First-principles data

crystal & symmetry & system & method & remark & result & expt. \\
\hline
hexagonal close-packed Rh(10-11) slab & - & slab thickness = 6.2 Å & GGA-PBEsol & - & density of electronic states g(E) within roughly 0.2 eV on either side of the Fermi level 1.765 states/eV per atom & - \\
AlB2-type HfB2(11-20) slab & - & slab thickness = 6.3 Å & GGA-PBEsol & - & surface energy σ 4.0 J/m² & - \\
TaMoS2Se2 & R3m, No. 160 & neutral Ta-on-Mo antisite defect, cell size N_atoms = 24 & r2SCAN+D3(BJ) & - & average outward breathing displacement of the defect's nearest neighbours 0.021 Å; largest host-atom relaxation distance 0.029 Å & - \\
Mo4SSe7 & Pm & neutral S-on-Se antisite (site 4 of 7), 24-atom cell, from the pure elements & LDA & doubtful: it includes the strain energy of another functional's geometry & formation enthalpy -0.5 eV & - \\
ilmenite-type LiTaO3(0001) slab & - & slab thickness = 14.5 Å & GGA-PBE & - & theoretical lowest direct band-gap energy E_dir 4.548 eV & bulk LiTaO3 (R3c): smallest direct gap 4.9 eV (298 K) \\
LaRhGe3(100) slab & I4mm, No. 107 & slab thickness = 4.4 Å & r²SCAN & - & avg. NN distance rNN 2.610 Å; z_max − z_min of the slab's atomic positions 2.622 Å; shortest interatomic distance d_min 2.448 Å & - \\
NbWTe4 & P-6m2 & neutral Te vacancy (next to 3 W), 24-atom cell & rev-vdW-DF2 & - & average outward breathing displacement of the defect's nearest neighbours -0.184 Å; largest host-atom relaxation distance 0.238 Å & - \\
HfSSe & P3m1 & Bi substituting for S, under +1.5% of biaxial strain in the (0001) plane, 1 in 9 & GGA-PBE & - & theoretical energy gap between occupied and unoccupied states 0.000 eV & - \\
WPtNi(100) slab & Imm2, No. 44 & slab thickness = 6.8 Å & GGA-PBEsol & - & density of electronic states g(E) within roughly 0.2 eV on either side of the Fermi level 0.855 states/eV per atom & - \\
HfZr2Ti2N5 & R-3m, No. 166 & - & revTPSS & - & density of electronic states g(E) within roughly 0.4 eV on either side of the Fermi level 0.348 states/eV per atom & - \\
Ti2N2ClBr & - & neutral Br-on-Cl antisite defect in a sheet, pure-element reservoirs, 24-atom supercell & r²SCAN & doubtful: it includes the strain energy of another functional's geometry & formation enthalpy 0.4 eV & - \\
Ag3Al & Pmmn & (100) surface, 9.2 Å film & GGA-PBEsol & - & surface energy σ 1.1 J/m² & - \\